Computed values

compound; theory; remark; result; measured
cubic ZnSe(110)/tetragonal CdSnP₂(110); HSE06 hybrid DFT; not checked against measurements; "valence band offset ΔEv (positive if lower in CdSnP₂) -0.53 eV; conduction band offset ΔEc (positive if lower in CdSnP₂) 0.61 eV"; -
chalcopyrite AgInTe₂(110)/cubic GaN(110); r²SCAN+rVV10 with HSE06 band edges; -; "valence band offset ΔEv (positive if lower in GaN) 1.32 eV; conduction band offset ΔEc (positive if lower in GaN) -0.89 eV"; -
orthorhombic LaYO₃(100)/rock-salt MgO(100); r²SCAN+rVV10 with HSE06 band edges; -; "valence band offset ΔEv (positive if lower in MgO) -0.08 eV; conduction band offset ΔEc (positive if lower in MgO) -0.42 eV"; -
P63mc ZnS(0001)A [4H polytype] on P63/mmc SrAgP(0001); r²SCAN+rVV10 with HSE06 band edges; -; "valence band offset ΔEv (positive if lower in SrAgP) -2.33 eV; conduction band offset ΔEc (positive if lower in SrAgP) 0.17 eV"; -
X₁-La₂SiO₅(100)/cubic Mg₂Ge(111); r²SCAN+rVV10 with HSE06 band edges; -; "valence band offset ΔEv (positive if lower in Mg₂Ge) -4.27 eV; conduction band offset ΔEc (positive if lower in Mg₂Ge) 1.55 eV"; -
rhombohedral Ga₂O₃(0001)/trigonal CaMg₂As₂(0001); r²SCAN+rVV10 with HSE06 band edges; -; "valence band offset ΔEv (positive if lower in CaMg₂As₂) -3.78 eV; conduction band offset ΔEc (positive if lower in CaMg₂As₂) -0.98 eV"; -
orthorhombic PtF₄(010)/hexagonal MoTe₂(0001); r²SCAN+rVV10 with HSE06 band edges; -; "valence band offset ΔEv (positive if lower in MoTe₂) -1.98 eV; conduction band offset ΔEc (positive if lower in MoTe₂) 0.12 eV"; -
rhombohedral LiNbO₃(112̄0)/rhombohedral LaCuO₂(112̄0); r²SCAN+rVV10 with HSE06 band edges; -; "valence band offset ΔEv (positive if lower in LaCuO₂) -2.03 eV; conduction band offset ΔEc (positive if lower in LaCuO₂) -0.81 eV"; -
benitoite-type BaTiSi₃O₉(0001)/tetragonal ScPO₄(100); r²SCAN+rVV10 with HSE06 band edges; -; "valence band offset ΔEv (positive if lower in ScPO₄) 1.06 eV; conduction band offset ΔEc (positive if lower in ScPO₄) -0.58 eV"; -
P21/m V2O5(001) on P-3m1 Ge2Sb2Te5(0001); r²SCAN+rVV10 with HSE06 band edges; -; "valence band offset ΔEv (positive if lower in Ge₂Sb₂Te₅) -2.55 eV; conduction band offset ΔEc (positive if lower in Ge₂Sb₂Te₅) -0.05 eV"; -
Cmc21 Si2N2O(110) on I-42d MgGeAs2(101); r²SCAN+rVV10 with HSE06 band edges; -; "valence band offset ΔEv (positive if lower in MgGeAs₂) -2.59 eV; conduction band offset ΔEc (positive if lower in MgGeAs₂) 2.55 eV"; -
half-Heusler YNiSb(100)/tetragonal PrOBr(001); r²SCAN+rVV10 with HSE06 band edges; 4f levels left out; "valence band offset ΔEv (positive if lower in PrOBr) 4.09 eV; conduction band offset ΔEc (positive if lower in PrOBr) -0.88 eV"; -
trigonal Si₃N₄(101̄0)/antifluorite Mg₂Si(110); r²SCAN+rVV10 with HSE06 band edges; -; "valence band offset ΔEv (positive if lower in Mg₂Si) -2.15 eV; conduction band offset ΔEc (positive if lower in Mg₂Si) 3.46 eV"; -
orthorhombic YAlO₃(001)/cubic GaP(110); r²SCAN+rVV10 with HSE06 band edges; -; "valence band offset ΔEv (positive if lower in GaP) -3.52 eV; conduction band offset ΔEc (positive if lower in GaP) 1.62 eV"; -
cubic LaAlO₃(110)/orthorhombic Rh₂O₃(010); r²SCAN+rVV10 with HSE06 band edges; -; "valence band offset ΔEv (positive if lower in Rh₂O₃) -1.61 eV; conduction band offset ΔEc (positive if lower in Rh₂O₃) 0.70 eV"; -
cubic InAs(100)/tetragonal ZnGa₂Te₄(100); r²SCAN+rVV10 with HSE06 band edges; -; "valence band offset ΔEv (positive if lower in ZnGa₂Te₄) -0.03 eV; conduction band offset ΔEc (positive if lower in ZnGa₂Te₄) -1.27 eV"; -
hexagonal WSe₂(0001)/monoclinic Ta₂O₅(100); r²SCAN+rVV10 with HSE06 band edges; -; "valence band offset ΔEv (positive if lower in Ta₂O₅) 3.75 eV; conduction band offset ΔEc (positive if lower in Ta₂O₅) 0.48 eV"; -
monoclinic BiScO₃(010)/cubic BeS(110); r²SCAN+rVV10 with HSE06 band edges; -; "valence band offset ΔEv (positive if lower in BeS) -1.11 eV; conduction band offset ΔEc (positive if lower in BeS) -1.60 eV"; -
SiO₂(110) (I4̄2d)/cubic CdF₂(111); r²SCAN+rVV10 with HSE06 band edges; -; "valence band offset ΔEv (positive if lower in CdF₂) 0.77 eV; conduction band offset ΔEc (positive if lower in CdF₂) 3.37 eV"; -
tetragonal Si₃Ge(112) [diamond structure (110)]/trigonal Si₃N₄(101̄0); r²SCAN+rVV10 with HSE06 band edges; -; "valence band offset ΔEv (positive if lower in Si₃N₄) 2.09 eV; conduction band offset ΔEc (positive if lower in Si₃N₄) -3.22 eV"; -
tetragonal AlInAs₂(100) [zincblende (110)]/orthorhombic Si₂CN₄(100); r²SCAN+rVV10 with HSE06 band edges; -; "valence band offset ΔEv (positive if lower in Si₂CN₄) 1.31 eV; conduction band offset ΔEc (positive if lower in Si₂CN₄) -3.06 eV"; -
GaSe(0001) (P6₃/mmc)/monoclinic Zn₂V₂O₇(021); r²SCAN+rVV10 with HSE06 band edges; -; "valence band offset ΔEv (positive if lower in Zn₂V₂O₇) 3.09 eV; conduction band offset ΔEc (positive if lower in Zn₂V₂O₇) 1.44 eV"; -
Pmc21 ScAlN2(110) [wurtzite (10-10)] on I-42m Cu2HgSiTe4(110); r²SCAN+rVV10 with HSE06 band edges; -; "valence band offset ΔEv (positive if lower in Cu₂HgSiTe₄) -1.00 eV; conduction band offset ΔEc (positive if lower in Cu₂HgSiTe₄) 2.51 eV"; -
orthorhombic BiVO₄(010)/rhombohedral CaCN₂(011̄2); r²SCAN+rVV10 with HSE06 band edges; -; "valence band offset ΔEv (positive if lower in CaCN₂) -1.90 eV; conduction band offset ΔEc (positive if lower in CaCN₂) -3.21 eV"; -
trigonal CaMg₂Sb₂(0001)/orthorhombic SrBi₂Ta₂O₉(100); r²SCAN+rVV10 with HSE06 band edges; -; "valence band offset ΔEv (positive if lower in SrBi₂Ta₂O₉) 3.27 eV; conduction band offset ΔEc (positive if lower in SrBi₂Ta₂O₉) 0.71 eV"; -
I-42d CuGaTe2(110) on I-42d CdSnP2(110); r²SCAN+rVV10 with dielectric-dependent hybrid r²SCAN band edges; not checked against measurements; "valence band offset ΔEv (positive if lower in CdSnP₂) 0.62 eV; conduction band offset ΔEc (positive if lower in CdSnP₂) 0.47 eV"; -
tetragonal Cu₂CdGeSe₄(001)/tetragonal SnF₄(001); r²SCAN+rVV10 with HSE06 band edges; -; "valence band offset ΔEv (positive if lower in SnF₄) 5.05 eV; conduction band offset ΔEc (positive if lower in SnF₄) 0.34 eV"; -
Pa-3 MgSe2(110) on P-3m1 PtS2(0001); r²SCAN+rVV10 with HSE06 band edges; -; "valence band offset ΔEv (positive if lower in PtS₂) -0.28 eV; conduction band offset ΔEc (positive if lower in PtS₂) 1.18 eV"; -
monoclinic Nb₂O₅(100)/cubic SrCl₂(111); r²SCAN+rVV10 with HSE06 band edges; -; "valence band offset ΔEv (positive if lower in SrCl₂) -0.62 eV; conduction band offset ΔEc (positive if lower in SrCl₂) -3.16 eV"; -
P42/mbc PdSe(001) on Fdd2 Sr3As4(110); r²SCAN+rVV10 with HSE06 band edges; -; "valence band offset ΔEv (positive if lower in Sr₃As₄) -0.01 eV; conduction band offset ΔEc (positive if lower in Sr₃As₄) -0.23 eV"; -
P2/c Lu2WO6(001) on P21/m ZrS3(001); r²SCAN+rVV10 with HSE06 band edges; -; "valence band offset ΔEv (positive if lower in ZrS₃) -1.15 eV; conduction band offset ΔEc (positive if lower in ZrS₃) 1.62 eV"; -
cubic CdS(110)/orthorhombic Sb₂Se₃(100); r²SCAN+rVV10 with HSE06 band edges; -; "valence band offset ΔEv (positive if lower in Sb₂Se₃) -0.58 eV; conduction band offset ΔEc (positive if lower in Sb₂Se₃) 0.19 eV"; the interface of CdS with Sb2Se3: conduction band offset 0.01 eV (Sb2Se3's edge is the higher, film, from valence band offset and separately derived band gaps, HAXPES Kraut method)